{"compound": "trigonal FeInF₆", "space_group": "P-31c, No. 163", "method": "r²SCAN+U", "enthalpy of formation [eV per atom]": -2.72}
{"compound": "hexagonal ScGaO₃", "space_group": "P6₃cm, No. 185", "method": "r²SCAN", "number of 2p electrons per oxygen atom in filled states": 5.0, "centre of gravity of the occupied O 2p states with respect to the top of the valence band [eV]": -2.03}
{"compound": "tetragonal ordered Cs₀.₅Na₀.₅MgSb", "space_group": "P4mm, No. 99", "method": "r²SCAN+rVV10", "NN Mg–Sb separation [Å]": 2.86, "NN Na–Mg separation [Å]": 3.39, "NN Cs–Sb separation [Å]": 3.82}
{"compound": "Cu2In2TeS3", "space_group": "C2", "method": "r²SCAN", "electron effective mass along the b axis [m_e]": 0.088, "electron effective mass at 30° from the a axis [m_e]": 0.091, "electron effective mass at 30° from the normal to the ab plane [m_e]": 0.094}
{"compound": "tetragonal Cs₂CaYbP₂", "space_group": "P-4m2, No. 115", "method": "r²SCAN+rVV10", "Im ε_inter at ħω = 3 eV": 4.7, "Im ε_inter at ħω = 5 eV": 5.4}
{"compound": "PbUF6", "space_group": "Cmme", "method": "r²SCAN+U", "number of 6s electrons per lead atom in filled states": 1.9, "centre of gravity of the occupied Pb 6s states with respect to the top of the valence band [eV]": -6.41, "number of 6p electrons per lead atom in filled states": 0.6, "centre of gravity of the occupied Pb 6p states with respect to the top of the valence band [eV]": -5.63, "number of 6d electrons per uranium atom in filled states": 1.2, "centre of gravity of the occupied U 6d states with respect to the top of the valence band [eV]": -5.72}
{"compound": "tetragonal FeSb₂O₄", "space_group": "P4₂/m, No. 84", "method": "r²SCAN+U", "DOS effective mass md* of the conduction band [m_e]": 2.9, "CB effective density of states at 300 K [per cm³]": 1.3e+20, "energy separation to the next conduction band of the same spin [eV]": 0.25, "valence-band density-of-states effective mass [m_e]": 18, "effective valence band density of states (300 K) [per cm³]": 1.9e+21, "E(VB) − E(VB−1) in the spin channel of the valence-band maximum [eV]": 0.00}
{"compound": "tetragonal La₂Rh₂Sb", "space_group": "P4/mbm, No. 127", "method": "r²SCAN", "average Bader charge of La [e]": 1.39, "average Bader charge of Rh [e]": -1.03, "average Bader charge of Sb [e]": -0.72}
{"compound": "monoclinic In₄Br₇", "space_group": "C2/c, No. 15", "method": "r²SCAN+rVV10", "E_above_hull [meV atom⁻¹]": 28, "atomization energy per atom [eV per atom]": 2.77, "mass per unit volume [g/cm3]": 4.52}
{"compound": "orthorhombic Y₃GaC₃", "space_group": "Pmma, No. 51", "method": "r²SCAN", "ρλ along the worst axis [×10⁻¹⁶ Ω m²]": 44.8}
{"compound": "monoclinic RhBr₃", "space_group": "C2/m, No. 12", "method": "r²SCAN+rVV10 shifted to the HSE06 gap", "refractive index (589 nm, nearly ⊥ ab plane)": 2.57, "refractive index along the b axis at 589 nm": 2.80, "real part of the refractive index at 589 nm with the electric field 4° off the a axis": 2.80}
{"compound": "orthorhombic V₆CuAl₅", "space_group": "Immm, No. 71", "method": "r²SCAN", "elastic stiffness constant C44 [GPa]": 153, "elastic stiffness constant C55 [GPa]": 119, "elastic stiffness constant C66 [GPa]": 87.5}